hexagonal B4Hf3Pb [P-6m2, no. 187] by RPA on RPBE's orbitals, for r2SCAN's lowest face → surface energy in the random phase approximation 1.66 J m⁻²
cubic C4Hf3Ta [Pm-3m, no. 221] by RPA on RPBE's orbitals, for r2SCAN's lowest face → surface energy in the random phase approximation 2.09 J m⁻²